Computed values

compound  case  theory  remark  net atoms-in-molecules (Bader) charge on the adsorbate [e]  ΔΦ [eV]
SiI4 on Ru(0001)-(1×1)-H with H in fcc hollow sites  non-dissociative adsorption, θ = 0.99 nm⁻²  r²SCAN+rVV10  at best metastable, as a reacted form is lower in r2SCAN+rVV10  0.03  -0.19